Computed values

Formula & System & Functional & Remark & E_seg,min (from a bulk Ru substitutional site, negative if bound) [eV] \\
\hline
Cu at the (11-22)[1-100] symmetric tilt grain boundary in hcp Ru & one solute atom per 0.95 nm² & PBEsol & the same calculation in r2SCAN missed its lab check & -0.27 \\